Calculated properties

## rhombohedral Al2O6Sr3 in R-3c
hybrid DFT (HSE06) results
calculated band gap: 4.22 eV
experiment: Al2O6Sr3 (Pa-3): band gap 6.3 eV

## hexagonal SeTi in P-6m2
hybrid DFT (HSE06) results
calculated band gap: 0.00 eV

## Pb3SnHgTe5 in R3m
DFT (LDA) results
volume: 30.8 Å³/atom

## tetragonal GeS2 in I-42d, uniaxial [001] strain of +3%
HSE06+BSE results
binding energy of the lowest direct exciton: 0.575 eV
energy of the lowest bright exciton: 3.283 eV
refractive index at 589 nm with excitons: 2.575
experiment: unstrained GeS2 (amorphous): refractive index 2.1635 (at 532 nm)

## rock salt HgTe in Fm-3m, pressurized to 1 GPa
SCAN results
density of states within about 0.2 eV of the Fermi level: 0.564 states/eV per atom
mean Fermi velocity: 8.677 10⁵ m/s

## Y2V2O7 in Fd-3m, +0.75% biaxial strain in the (111) plane
hybrid DFT (HSE06) results
magnetic moment: 0.18 μB/atom

## orthorhombic GePb6Sn in Pmm2
DFT-PBEsol results
density of states within about 0.2 eV of the Fermi level: 0.274 states/eV per atom

## orthorhombic LuSe5 in Cmcm, biaxially strained by -3% in the (010) plane
r²SCAN+D3(BJ) results
density of states within about 0.4 eV of the Fermi level: 0.373 states/eV per atom
energy relative to the unstrained cell: 19.01 meV/atom
mean in-plane stress, positive in tension: -4.023 GPa

## orthorhombic Ba3CdO4 in Amm2
WC results
remark: doubtful: the gap is so narrow that the bands may be inverted
hole mass (harmonic mean over directions): 0.801 m_e

## open-framework Si (Si24) in Cmcm, uniaxial ε_[001] = +1.6%, ε_⊥ = 0
PET-OMat-S (machine-learned potential) results
energy relative to the unstrained cell: 2.290 meV/atom
uniaxial stress, positive in tension: 2.083 GPa

## trigonal LaMnO6Sb in P312, pressurized to 9 GPa
DFT (r2SCAN) results
electron effective mass: 1.35 m_e

## trigonal As2Bi2Hf3Zr in P3m1
hybrid DFT (HSE06) results
formation energy: -0.82 eV/atom

## tetragonal Al6CuPt in P4/mmm, pressurized to 3 GPa
BLYP results
density of states within about 0.2 eV of the Fermi level: 0.349 states/eV per atom

## Be2Mg3SSe4 in I-4m2
DFT (r2SCAN) results
bulk modulus: 63 GPa

## Gd2Si2O7 in C2/m
SevenNet-l3i5+D3(BJ) (machine-learned potential) results
lowest optical phonon at the zone centre (negative if imaginary): 73.29 cm⁻¹

## monoclinic In2O3 in C2/m, pressurized to 15 GPa
SCAN+rVV10 results
hole mass (harmonic mean over directions): 1.179 m_e